First-principles data

Within MS1, the (100) surface of ThRuSi3 (space group I4mm) (6.3 Å film) is found to have an electronic density of states near the Fermi level (within about 0.2 eV) of 0.363 states/eV per atom. Within LDA, Mo (space group Pm-3n) is found to have an electronic density of states near the Fermi level (within about 0.2 eV) of 0.586 states/eV per atom. Within N12, Al2Ga2Mn3 (space group C2/m) is found to have an electronic density of states near the Fermi level (within about 0.2 eV) of 0.607 states/eV per atom, a spin polarisation in the vicinity of the Fermi level of -21.95 % and a largest on-site spin moment of 2.484 μ_B. Al2Ta2Hf (space group P4/mbm) was studied in PBEsol, where its electronic density of states near the Fermi level (within about 0.2 eV) equals 0.529 states/eV per atom, its G_Hill equals 103.2 GPa, its VRH Young's modulus equals 255.0 GPa, its elastic constant C11 equals 299.5 GPa, its elastic constant C12 equals 61.89 GPa and its elastic constant C13 equals 122.5 GPa. Al2Cu4AgNi (space group R3m) was studied in HSE06, where its electronic density of states near the Fermi level (within about 0.2 eV) equals 0.231 states/eV per atom. Within HSE06, Al2MgBaSi (space group Imm2) is found to have an electronic density of states near the Fermi level (within about 0.2 eV) of 0.214 states/eV per atom. Within HSEsol, the (010) facet of GaY3Se2 (space group Immm) (film 8.6 angstroms in thickness) is found to have an electronic density of states near the Fermi level (within about 0.2 eV) of 0.273 states/eV per atom. A (100)-oriented film of Zn4Pt2Ba (thickness t ≈ 8 Å (ordered-cell indices), Ga substitution at the outermost Zn sites) was studied in HSEsol, where its electronic density of states near the Fermi level (within about 0.2 eV) equals 0.299 states/eV per atom. Pt4Rh3Ru2 (space group C2/m) was studied in PBEsol, where its electronic density of states near the Fermi level (within about 0.2 eV) equals 1.223 states/eV per atom. Ga2Pd4LaCa (space group P-6m2) was studied in OFR2, where its electronic density of states near the Fermi level (within about 0.2 eV) equals 0.503 states/eV per atom. Within r²SCAN+D3(BJ), the (001) facet of AlTi2O5 (space group Cmcm) (film 19.3 angstroms in thickness) is found to have an electronic density of states near the Fermi level (within about 0.2 eV) of 0.479 states/eV per atom. The (001) surface of CaGa2Al (space group Pnma) (16.7 Å film) was studied in PBEsol, where its electronic density of states near the Fermi level (within about 0.2 eV) equals 0.292 states/eV per atom.